DFT results

| crystal | symmetry | method | remark | formation energy per atom [eV atom⁻¹] | experiment |
|---|---|---|---|---|---|
| NbWAsP | Imm2 | GGA-PBEsol | - | -0.58 | - |
| ScTaP2 | R-3m | DFT-LDA | - | -1.14 | - |
| Ag<sub>4</sub>InY | F-43m | DFT-LDA | doubtful: it includes the strain energy of another functional's geometry | -0.27 | - |
| KNa2Sc3Se6 | Cm | r²SCAN | - | -1.83 | - |
| CuInSiTe<sub>4</sub> | I-4 | r²SCAN | - | -0.25 | - |
| AgAsSe<sub>2</sub> | R3m | DFT-LDA | - | -0.04 | AgAsSe2 (phase not stated): formation enthalpy = -54.4 kJ/mol (298 K, EMF) |
| AgGaSSe<sub>2</sub>Zn | P1 | GGA-PBEsol | - | -0.52 | - |
| cubic F<sub>2</sub>Sr | - | GGA-PBEsol | - | -3.94 | formation enthalpy = -1215 kJ/mol (298 K) |
| SiGe3N4O2 | P1 | BLYP | doubtful: it includes the strain energy of another functional's geometry | -0.67 | - |
| LaNO<sub>2</sub>Sc<sub>2</sub> | P-3m1 | WC | - | -2.74 | - |
| Sb<sub>3</sub>SiZr<sub>2</sub> | P-4m2 | SevenNet-l3i5 (machine-learned potential) | - | -0.58 | - |
| ScZrGa4 | F-43m | HSE | - | -0.56 | - |
| Hf<sub>2</sub>ScZr<sub>2</sub> | C2/m | PET-OMAD-S (machine-learned potential) | - | 0.03 | - |
| AlAs<sub>3</sub>Ga<sub>4</sub>N<sub>2</sub> | R3m | r²SCAN | - | -0.29 | - |
| HfS | P63/mmc | PET-OMat-S (machine-learned potential) | - | -1.42 | - |
| RuRhPtAl3 | Amm2 | HSE | - | -1.22 | - |
| BaCdSe2 | P63/mmc | r²SCAN | - | -1.43 | - |
| Ga<sub>2</sub>MgS<sub>3</sub>Se | P1 | DFT-LDA | - | -0.98 | - |
| Ag<sub>3</sub>CrTe<sub>4</sub> | P-43m | HSE | - | -0.08 | - |
| AuInSb | P4/nmm | MACE-MPA-0 (machine-learned potential) | - | -0.11 | - |
| CrMoNi8 | P4/m | GGA-PBEsol | - | -0.06 | - |
| Ag<sub>2</sub>CrInO<sub>4</sub> | C2/m | HSE | not the ground state | -1.28 | - |
| PtS<sub>6</sub>Se<sub>2</sub> | C2/m | HSE06+D3(BJ) | - | 0.00 | - |
| AsGe<sub>2</sub>Mg<sub>2</sub>P<sub>3</sub> | C2 | PET-OMAD-S (machine-learned potential) | - | -0.28 | - |
| AlPSSi | P3m1 | DFT-LDA | doubtful: it includes the strain energy of another functional's geometry | -0.57 | - |
| Al<sub>3</sub>InNi<sub>2</sub> | Pn-3m | MS2 | doubtful: it includes the strain energy of another functional's geometry | -0.29 | - |
| V3Mo2Ru | P4/mmm | PET-OMAD-S (machine-learned potential) | - | -0.21 | - |
| As<sub>2</sub>GaInO<sub>8</sub> | C2 | r²SCAN | - | -1.56 | - |
| C<sub>2</sub>N<sub>3</sub>V<sub>2</sub>W<sub>3</sub> | P-6m2 | OFR2 | - | -0.61 | - |
| Mg5ZnS2Se2Te2 | P1 | vdW-DF3-opt1 | - | -1.11 | - |
| Ga<sub>2</sub>OSc<sub>6</sub> | Fm-3m | HSE | doubtful: it includes the strain energy of another functional's geometry | -1.00 | - |
| Al2ScPd2 | C2/m | WC | - | -0.81 | - |